DFT results

At the r2SCAN+rVV10//rev-vdW-DF2 level, the reaction SiH3CH3* → CH3* + SiH3* on Si-terminated MnP-type RhSi(011) (axes b < a < c) precovered with 8.8 Cl per nm² (1.58 nm² surface supercell) (remark: the same calculation in rev-vdW-DF2 missed its lab check on clean surfaces' barriers; the saddle has no imaginary mode on a rigid slab; it binds differently on the clean surface) shows a ΔETS relative to the clean surface (gas-phase reference for both) of -0.98 eV. According to optB88-vdW//rev-vdW-DF2, SiH₃CH₃(ads) → CH₃(ads) + SiH₃(ads) on iPr-dad-precovered Ni/Si-terminated NiSi(111) (0.6 iPr-dad per nm²) (1.54 nm² cell, iPr-dad: 1,4-diisopropyl-1,4-diazabutadiene) (remark: the same calculation in rev-vdW-DF2 missed its lab check on clean surfaces' barriers; a lower path, on which other bonds change too, may exist; the clean surface was searched harder than the layer; the clean surface's cell may differ in width; it binds differently on the clean surface) has a ΔETS relative to the clean surface (gas-phase reference for both) of 0.32 eV.